Computed values

RPBE + Boltzmann transport gives α-Ti3AlC2 (remark: the same calculation in r2SCAN missed its lab check) an electron-phonon resistivity at 373 K along [100] of 17.8 μΩ cm, a phonon-limited electrical resistivity along c at 373 K of 92.9 μΩ cm and an orientationally averaged phonon-limited resistivity at 373 K of 24.4 μΩ cm.
PBEsol + Boltzmann transport predicts that ZrSi2 (Cmcm) (remark: the same calculation in r2SCAN missed its lab check) has an electron-phonon resistivity at 373 K along [100] of 17.9 μΩ cm, an electron-phonon resistivity at 373 K along [010] of 41.3 μΩ cm, a phonon-limited electrical resistivity along c at 373 K of 15.1 μΩ cm and an orientationally averaged phonon-limited resistivity at 373 K of 20.5 μΩ cm.